Task: estimate the DFT-PBE result for WN2 (No. 194) (+1.2% axial strain in the [0001] direction).
Answer: softest optical mode frequency at q = 0 (negative if unstable) 121.4 cm⁻¹, orientationally averaged electronic relative permittivity εr,∞ 14.21 and directionally averaged long-wavelength refractive index 3.770

Q: What does PET-MAD-S 1.6 (machine-learned potential) give for GaBPSb (P3m1) (+1.6% biaxial strain in the (10-10) plane, other dimensions held)?
A: The softest optical mode frequency at q = 0 (negative if unstable) is 86.45 cm⁻¹.

Q: What does GFN1-xTB (tight binding) give for TiSi3C4 (No. 25)?
A: The softest optical mode frequency at q = 0 (negative if unstable) is -358.3 cm⁻¹.

Task: estimate the PET-OMat-S (machine-learned potential) result for W2TaNb (No. 35).
Answer: softest optical mode frequency at q = 0 (negative if unstable) 81.69 cm⁻¹

Task: estimate the DFT (LDA) result for CuAl2 (No. 164) ((0001) plane strained biaxially by +1%).
Answer: softest optical mode frequency at q = 0 (negative if unstable) 164.0 cm⁻¹

Q: What does CHGNet 0.3.0 (machine-learned potential) give for WHfO5 (No. 107)?
A: The softest optical mode frequency at q = 0 (negative if unstable) is -149.1 cm⁻¹.

Task: estimate the PET-OMat-S (machine-learned potential) result for V2SnNiO8 (No. 12).
Answer: softest optical mode frequency at q = 0 (negative if unstable) 136.2 cm⁻¹

Task: estimate the DFT-r2SCAN result for Mg2PbSeTe2 (No. 8) (at the lattice parameters of PbCd2SeTe2).
Answer: softest optical mode frequency at q = 0 (negative if unstable) 17.65 cm⁻¹, orientationally averaged electronic relative permittivity εr,∞ 6.185 and directionally averaged long-wavelength refractive index 2.487